When the indium–indium complex (In_Sn–In_Sn) in tetragonal rutile tin(IV) oxide (charge -1, spin 1/2, about Cs symmetry, nucleus: Sn with 6 O at 2.05 to 2.08 Å, 4.76 Å from the atom with the most spin, mean of 2 alike) is calculated with HSE06 (remark: the isotropic part lacks core polarization), the isotropic ¹¹⁹Sn hyperfine coupling constant A_iso is 15.4 MHz and the ¹¹⁹Sn dipolar hyperfine coupling T (A∥ = a_iso + 2T) is -0.96 MHz. When the germanium–tin complex (Ge_Si–Sn_Si) in quartz (silicon(IV) oxide) (P3221, trigonal) (charge -1, spin 1/2, about C1 symmetry, nucleus: Sn with 4 O at 1.97 to 2.08 Å, part of the defect and with the most spin) is calculated with r2SCAN on HSE06 geometries (remark: a lower, rearranged state exists; the isotropic part lacks core polarization), the isotropic ¹¹⁹Sn hyperfine coupling constant A_iso is -13823 MHz and the ¹¹⁹Sn dipolar hyperfine coupling T (A∥ = a_iso + 2T) is -165 MHz. We ran HSE06 on the tin–vacancy complex (Sn_Ge–V_Si) in zinc blende SiGe (an ordered alloy, charge 0, spin 1, about C3v symmetry, nucleus: Sn with 3 Si at 2.69 to 2.70 Å, part of the defect, 3.12 Å from the atom with the most spin) (remark: the ground state is unsure; probably depends on the cell's size; the isotropic part lacks core polarization) and found that its isotropic ¹¹⁹Sn hyperfine coupling constant A_iso is 296 MHz and its ¹¹⁹Sn dipolar hyperfine coupling T (A∥ = a_iso + 2T) is 5.62 MHz. When the beryllium–tin complex (Be_Ga–Sn_Ga) in monoclinic gallium sesquioxide (charge +1, spin 1/2, on the Ga site with 4 O at a mean 1.84 Å and the Ga site with 6 O at a mean 2.00 Å, about Cs symmetry, nucleus: Sn with 6 O at 2.02 to 2.09 Å, part of the defect, 3.58 Å from the atom with the most spin) is calculated with DD-PBE0 on HSE06 geometries (remark: the isotropic part lacks core polarization), the isotropic ¹¹⁹Sn hyperfine coupling constant A_iso is 0.41 MHz and the ¹¹⁹Sn dipolar hyperfine coupling T (A∥ = a_iso + 2T) is -0.59 MHz. We ran DD-PBE0 on HSE06 geometries on the tin–oxygen complex (Sn_Hf–O_i) in monoclinic hafnium(IV) oxide (P21/c, monoclinic) (charge -1, spin 1/2, about C1 symmetry, nucleus: Sn with 7 O at 2.03 to 2.29 Å, part of the defect, 3.62 Å from the atom with the most spin) (remark: this charge is never the stable one; the isotropic part lacks core polarization) and found that its isotropic ¹¹⁹Sn hyperfine coupling constant A_iso is 0.93 MHz and its ¹¹⁹Sn dipolar hyperfine coupling T (A∥ = a_iso + 2T) is -0.52 MHz. When the lithium–tin complex (Li_Zn–Sn_Ga) in monoclinic indium gallium zinc oxide (P2/m, monoclinic) (Ga and Zn ordered in rows, charge +1, spin 1/2, about C1 symmetry, nucleus: Sn with 5 O at 1.96 to 2.08 Å, part of the defect, 4.14 Å from the atom with the most spin) is calculated with DD-PBE0 on HSE06 geometries (remark: the isotropic part lacks core polarization), the isotropic ¹¹⁹Sn hyperfine coupling constant A_iso is 9.44 MHz and the ¹¹⁹Sn dipolar hyperfine coupling T (A∥ = a_iso + 2T) is -0.42 MHz. When the gold–tin complex (Au_Si–Sn_Si) in diamond cubic elemental silicon (charge +1, spin 1, about C3v symmetry, nucleus: Sn with 3 Si at 2.54 Å and 1 Au at 2.70 Å, part of the defect, 2.7 Å from the atom with the most spin) is calculated with r2SCAN on HSE06 geometries (remark: the ground state is unsure; rough, as it's sensitive to the k-mesh; the isotropic part lacks core polarization), the isotropic ¹¹⁹Sn hyperfine coupling constant A_iso is 52.5 MHz and the ¹¹⁹Sn dipolar hyperfine coupling T (A∥ = a_iso + 2T) is 3.14 MHz.